Computed values

Compound, System, Method, Calculated min. direct gap [eV]
monoclinic VAg3O4, geometry: r2SCAN, evGW0, 2.85